First-principles data

NaSbSeS (space group Cc) by the Wannier-Mott model (on r2SCAN's masses and permittivity) (remark: by the Wannier-Mott model) → calculated exciton binding energy included in the optical gap 0.07 eV
ScGaO<sub>3</sub> (space group R-3) by r2SCANh → ΔH<sub>f</sub> -2.95 eV atom⁻¹
Li<sub>2</sub>Ba<sub>3</sub>Fe<sub>4</sub>As<sub>6</sub> (space group Fmmm), double counting: fixed, bands: r2scan, kelvin: 600, wavelength: 5000 by r2SCAN+DMFT at 600 K with no U on the anions and a fixed double counting → band gap in the paramagnetic state (DMFT optics) 0.0 eV, reflectance at a wavelength of 5000 nm from dynamical mean-field theory 71 %, α(5000 nm) from DMFT 15.2 per μm, ∫σ<sub>DMFT</sub>(ω)dω/∫σ<sub>band</sub>(ω)dω for ħω below 0.5 eV 109 %, DMFT solar absorptance of a flat surface 59 %, visible light transmittance of a 10 nm metal film (DMFT) 47 %
Zn<sub>2</sub>BeSe<sub>2</sub>Br<sub>2</sub> (space group P-4m2) by G0W0@r2SCAN (with r2SCAN's spin-orbit coupling added) → smallest direct bandgap in single-shot GW (G₀W₀) with spin–orbit effects 4.73 eV, calculated energy of the minimum direct gap above E<sub>g</sub> in G₀W₀ with SO coupling 0.00 eV
Be3Sn2P4Se (space group P222) by DFT (r2SCAN) → modulus of rigidity (G) 54 GPa, Young's modulus (Y) 132 GPa
Si2O3 (space group P6322) by DFT (r2SCAN) → volume 15.2 Å³/atom
YTa<sub>3</sub>S<sub>6</sub> (space group P6<sub>3</sub>22), temperature: 300 by derived from AMSET without the carriers' screening of phonons (r2SCAN's bands fitted to HSE06's, with spin-orbit coupling), and from the phonons' Boltzmann equation (r2SCAN+rVV10) → peak p-type ZT at 900 K with the lattice thermal conductivity scaled from 300 K 0.36
Mg<sub>2</sub>GeTa<sub>2</sub>O<sub>9</sub> (space group R3c) by hybrid DFT (HSE06) → total magnetic moment per atom 0.00 Bohr magnetons per atom